[HSE] β-Si3N4, H_i–P_Si center, defect charge +1, electron spin 1/2, point symmetry ~C1 (remark: this charge is never the stable one): net spin on all the H atoms = 0.82 electrons, net spin on all the N atoms = 0.18 electrons, net spin on all the P atoms = 0.00 electrons, net spin on all the Si atoms = 0.00 electrons
[HSE] B1 MgO, H_i–H_i center, charge +1, spin 1/2, about D2h symmetry (remark: this charge is never the stable one): net spin on all the H atoms = 0.40 electrons, net spin on all the Mg atoms = 0.07 electrons, net spin on all the O atoms = 0.53 electrons
[HSE] Si2N2O [#36], H_i–O_N center, defect charge +1, electron spin 1/2, point symmetry ~C1 (remark: this charge is never the stable one): net spin on all the H atoms = 0.85 electrons, net spin on all the N atoms = 0.09 electrons, net spin on all the O atoms = 0.06 electrons, net spin on all the Si atoms = 0.00 electrons
[r2SCAN on HSE06 geometries] α-quartz SiO2 [#154], H_i–V_Si center, defect charge 0, electron spin 1/2, point symmetry ~C1: net spin on all the H atoms = 0.00 electrons, net spin on all the O atoms = 1.00 electrons, net spin on all the Si atoms = 0.00 electrons